Calculated properties

r²SCAN gives monoclinic zinc zirconium niobium oxide ZnZrNb2O8 (space group P2, No. 3) (temp. 300 K) a phononic part of the thermal conductivity of 3.3 W m⁻¹ K⁻¹, an isotopically pure κph of 3.3 W m⁻¹ K⁻¹, a lattice thermal conductivity at a grain size of 100 nm of 2.7 W m⁻¹ K⁻¹, a lattice heat diffusivity of 1.2 mm²/s, a constant-volume heat capacity of 2.71 MJ/(m³ K) and a heat-capacity-weighted anharmonic linewidth (% of frequency) of 3.1.
r²SCAN gives orthorhombic lanthanum yttrium oxide LaY7O12 (space group I2_12_12_1, No. 24) (temp. 600 K) a phononic part of the thermal conductivity of 4.4 W m⁻¹ K⁻¹, an isotopically pure κph of 4.4 W m⁻¹ K⁻¹, a lattice thermal conductivity at a grain size of 100 nm of 3.0 W m⁻¹ K⁻¹, a lattice heat diffusivity of 1.7 mm²/s, a constant-volume heat capacity of 2.56 MJ/(m³ K) and a heat-capacity-weighted anharmonic linewidth (% of frequency) of 3.4.
r²SCAN predicts that ordered inverse spinel dimagnesium titanate (temp. 600 K) has a κph ∥ a of 6.1 W m⁻¹ K⁻¹, a b-direction phonon thermal conductivity kph of 6.1 W m⁻¹ K⁻¹ and a phonon thermal conductivity parallel to c of 6.2 W m⁻¹ K⁻¹.
r²SCAN gives MgZn3O4 (space group Pmn21) (at 300 K) a phononic part of the thermal conductivity of 28 W m⁻¹ K⁻¹, an isotopically pure κph of 30 W m⁻¹ K⁻¹, a lattice thermal conductivity at a grain size of 100 nm of 12 W m⁻¹ K⁻¹, a lattice heat diffusivity of 10 mm²/s, a constant-volume heat capacity of 2.74 MJ/(m³ K) and a heat-capacity-weighted anharmonic linewidth (% of frequency) of 1.0.
r²SCAN predicts that orthorhombic yttrium palladium arsenide YPdAs (space group Pnma, No. 62) (temp. 600 K) (remark: metallic, and in good metals electrons carry most of the heat; the lattice part leaves out scattering by electrons, so may be too high) has a phononic part of the thermal conductivity of 1.0 W m⁻¹ K⁻¹, an isotopically pure κph of 1.0 W m⁻¹ K⁻¹, a lattice thermal conductivity at a grain size of 100 nm of 0.88 W m⁻¹ K⁻¹, a lattice heat diffusivity of 0.49 mm²/s, a constant-volume heat capacity of 2.13 MJ/(m³ K) and a heat-capacity-weighted anharmonic linewidth (% of frequency) of 5.6.
r²SCAN gives tetragonal calcium magnesium neptunium nitride Ca2MgNpN4 (space group I4/mmm, No. 139) (temp. 300 K) a phononic part of the thermal conductivity of 9.8 W m⁻¹ K⁻¹, an isotopically pure κph of 9.9 W m⁻¹ K⁻¹, a lattice thermal conductivity at a grain size of 100 nm of 5.5 W m⁻¹ K⁻¹, a lattice heat diffusivity of 4.1 mm²/s, a constant-volume heat capacity of 2.42 MJ/(m³ K) and a heat-capacity-weighted anharmonic linewidth (% of frequency) of 3.5.
r²SCAN gives tetragonal potassium sodium oxide KNaO (space group P4/nmm, No. 129) (temp. 300 K) a phononic part of the thermal conductivity of 2.2 W m⁻¹ K⁻¹, an isotopically pure κph of 2.2 W m⁻¹ K⁻¹, a lattice thermal conductivity at a grain size of 100 nm of 2.0 W m⁻¹ K⁻¹, a lattice heat diffusivity of 0.94 mm²/s, a constant-volume heat capacity of 2.33 MJ/(m³ K) and a heat-capacity-weighted anharmonic linewidth (% of frequency) of 5.8.
r²SCAN predicts that monoclinic Ga2Se2S (space group Cc, No. 9) (temp. 600 K) has a κph ∥ a of 1.7 W m⁻¹ K⁻¹, a b-direction phonon thermal conductivity kph of 1.5 W m⁻¹ K⁻¹ and a phonon thermal conductivity parallel to c of 2.4 W m⁻¹ K⁻¹.
r²SCAN gives orthorhombic praseodymium tin sulfide Pr2SnS5 (space group Pbam, No. 55) (temp. 300 K) a phononic part of the thermal conductivity of 2.2 W m⁻¹ K⁻¹, an isotopically pure κph of 2.2 W m⁻¹ K⁻¹, a lattice thermal conductivity at a grain size of 100 nm of 1.8 W m⁻¹ K⁻¹, a lattice heat diffusivity of 1.3 mm²/s, a constant-volume heat capacity of 1.71 MJ/(m³ K) and a heat-capacity-weighted anharmonic linewidth (% of frequency) of 2.6.
r²SCAN predicts that SbO2F (space group C2/c) (at 600 K) has a phononic part of the thermal conductivity of 9.4 W m⁻¹ K⁻¹, an isotopically pure κph of 9.5 W m⁻¹ K⁻¹, a lattice thermal conductivity at a grain size of 100 nm of 7.0 W m⁻¹ K⁻¹, a lattice heat diffusivity of 3.1 mm²/s, a constant-volume heat capacity of 3.03 MJ/(m³ K) and a heat-capacity-weighted anharmonic linewidth (% of frequency) of 3.3.
r²SCAN gives triclinic BaSc2(P2O7)2 (space group P-1, No. 2) (temp. 600 K) a κph ∥ a of 1.5 W m⁻¹ K⁻¹, a b-direction phonon thermal conductivity kph of 1.4 W m⁻¹ K⁻¹ and a phonon thermal conductivity parallel to c of 1.6 W m⁻¹ K⁻¹.
r2SCAN+U predicts that FeSO3 (space group R-3) (at 600 K) has a phononic part of the thermal conductivity of 1.5 W m⁻¹ K⁻¹, an isotopically pure κph of 1.5 W m⁻¹ K⁻¹, a lattice thermal conductivity at a grain size of 100 nm of 1.4 W m⁻¹ K⁻¹, a lattice heat diffusivity of 0.49 mm²/s, a constant-volume heat capacity of 3.02 MJ/(m³ K) and a heat-capacity-weighted anharmonic linewidth (% of frequency) of 7.0.